{"compound": "LiYAlVN4", "space_group": "I-4", "method": "HSE06", "theoretical bandgap [eV]": 3.45}
{"compound": "Cs4SeCl2", "space_group": "Cmmm", "method": "DD-r2SCANH with spin-orbit coupling", "theoretical bandgap [eV]": 3.49}